formula & symmetry & case & theory & result \\
\hline
Zr2B & R-3m & - & DFT-LDA & energy of formation -0.51 eV/atom \\
CoPdSn4 & P4/mmm & - & MACE-MPA-0 (machine-learned potential) & energy of formation -0.23 eV/atom \\
CdZn₄S₂Se₃ & R3m, no. 160 & - & r2SCAN meta-GGA & energy of formation -0.86 eV/atom \\
rock-salt CaO & Fm-3m & -0.8% biaxial strain in the (111) plane & DFT-LDA & energy relative to the unstrained cell 1.451 meV/atom; mean in-plane stress, positive in tension -2.152 GPa \\